First-principles data

At the HSE level, the Zr-Zr pair (Zr_Al–Zr_Al) in AlN (charge -1, spin 1/2, about Cs symmetry, nucleus: Al with 4 N at 1.80 to 1.92 Å, 3.2 Å from the atom with the most spin, mean of 2 alike) (remark: the isotropic part lacks core polarization) shows an a_iso(²⁷Al) of 22.4 MHz and a b(²⁷Al) = (A_∥ − A_iso)/2 of 1.41 MHz.
According to harmonic transition-state theory on RPBE//rev-vdW-DF2, Mo(NH₃)(PF₃)₅* → Mo(NH₃)(PF₃)₄* + PF₃* on the Mo/N-terminated β-Mo₂N(001) surface (remark: a lower path, on which other bonds change too, may exist; only an estimate, as no saddle converged) has a 200 °C forward rate constant, log10(k/s⁻¹) of 2.3, a 300 °C forward rate constant, log10(k/s⁻¹) of 4.4, a 400 °C forward rate constant, log10(k/s⁻¹) of 5.9 and a log10 of the reverse rate constant in s⁻¹ at 300 °C, per site at unit coverages of 0.4.
At the r²SCAN with half a core hole level, an O atom (neighbours Ga at 1.88 Å (which has 4 O), In at 2.13 Å (5 O), In at 2.23 Å (5 O), In at 2.53 Å (6 O); 1.82 Å from the defect) at an O vacancy (charge +2; the missing O was bonded to 1 In and 2 Ga; nearest metals Ga at 2.1 Å, Ga at 2.2 Å, In at 2.3 Å, Ga at 3.2 Å and In at 3.5 Å) in amorphous oxide of In and Ga in the atomic ratio 2:1 (1 eV broadening, energy scale calibrated to ZnO's measured peak) (remark: such values missed their lab check; a learned potential made the glass) shows an O K-edge absorption onset at a cross section of 0.25 Mb of 531.96 eV, an O K-edge XAS centroid (528–548 eV) of 538.42 eV, an O K-edge XAS peak position (1st of 2 peaks) of 534.2 eV and an O K-edge absorption peak energy (2nd of 2 peaks) of 537.6 eV.
According to HSE06 on r²SCAN geometries, In on Ga's site at the P core of the 90° Shockley partial in GaP (F-43m) (Burgers vector 1/6⟨112⟩, line along ⟨110⟩, glide plane (111), core structure: glide set, with the double-period reconstruction, one defect per 15.4 Å of line) (remark: not checked against measurements) has a ground-state charge of the core-segregated defect with E_F at the middle of the band gap of -2 e and an equilibrium charge state q in the bulk for E_F = E_VBM + E_g/2 of 0.00 e.
According to r²SCAN on HSE06 geometries, Sr on Hf's site next to W on Hf's site in monoclinic HfO2 (P21/c) (charge +1, spin 1/2, about C1 symmetry, nucleus: O with 2 Hf at 2.03 to 2.08 Å, 1 O at 2.07 Å and 1 Sr at 2.37 Å, with the most spin) (remark: this charge is never the stable one; in a test radical the isotropic part was over 25% off the all-electron value) has an isotropic part of the ¹⁷O hyperfine tensor of -82.6 MHz and an anisotropic ¹⁷O hyperfine coupling constant b (A∥ = a + 2b) of -83.0 MHz.
At the r²SCAN+rVV10 level, the reaction OH(surface) + 1/2 Cl2(g) → Cl(surface) + 1/2 O2(g) + 1/2 H2(g) on hydroxylated tetragonal SrTiO₃(001) surface with SrO termination in reconstructed form, carrying OH that bridge two Sr and lattice OH, after 6.6 OH per nm² were exchanged for Cl (1.21 nm² cell) (remark: not checked against measurements; a rebuilt layer, which a real surface needn't reach) shows an average ΔE of reaction over the coverage range from zero to the present coverage of 0.82 eV.
At the PBEsol ΔSCF on HSE06 geometries level, a Si atom (bonded to 4 Si at 2.34 to 2.63 Å; 2.1 Å from the defect's centre; 3.5 Å into the Si0.75Ge0.25 from the interface) at a Ge vacancy (charge 0; 2.1 Å into the Si0.75Ge0.25 from the interface) in a stack of SiO2 on Si0.75Ge0.25(001) strained to Si (remark: atoms' shifts narrowly missed their lab check; one small model of the interface; the alloy is an ordered stand-in; the frozen core made Si's shifts 12% too large in test molecules) shows a Si 2p core-level shift (CLS) from the mean binding energy inside the Si₀.₇₅Ge₀.₂₅ in the absence of the defect of -0.38 eV, an initial-state term of the Si 2p XPS chemical shift, measured from the mean peak position within the Si₀.₇₅Ge₀.₂₅ layer of the defect-free model of -0.34 eV and a ΔE_B(Si 2p), final-state component, referred to the average line inside the Si₀.₇₅Ge₀.₂₅ in the defect-free structure of -0.04 eV.
According to harmonic transition-state theory on r²SCAN+rVV10//rev-vdW-DF2, the reaction Ir(C2H4)(Cp)* → Ir(Cp)* + C2H4* on Ir(111) (remark: the same calculation in rev-vdW-DF2 missed its lab check on barriers; an adsorbate's ring lies on the surface, and has nearly left its metal; the barrier may be far too high, as the path may not begin at the reactant's lowest pose) has a 200 °C forward rate constant, log10(k/s⁻¹) of 2.6, a 300 °C forward rate constant, log10(k/s⁻¹) of 4.6 and a 400 °C forward rate constant, log10(k/s⁻¹) of 6.0.